DFT results

- triclinic Cs3FrH4O4 in P1, #1, P1 ordering, 40% unlike pairs: HSE density 4.827 g/cm^3, average distance from each atom to its closest neighbor 1.657 Å, a 7.758 Å, cell length b 7.757 Å, lattice constant c 8.861 Å